First-principles data

crystal  symmetry  method  n-type doping limit below the conduction-band bottom [eV]  p-type doping limit above the valence-band top [eV]
tetragonal Cd₂OS  No. 122  the study of doping limits (r2SCAN, against HSE06's band edges)  -1.93  0.63
monoclinic Sc₂GeO₅  No. 15  the study of doping limits (r2SCAN, against HSE06's band edges)  1.38  1.60